First-principles data

Crystal, Symmetry, Method, Remark, CdBr2–CdCl2 mixing energy (R-3m endmembers as reference) [meV/atom]
Cd4Br3Cl5, Pm, MS1, doubtful: it includes the strain energy of another functional's geometry, 1.732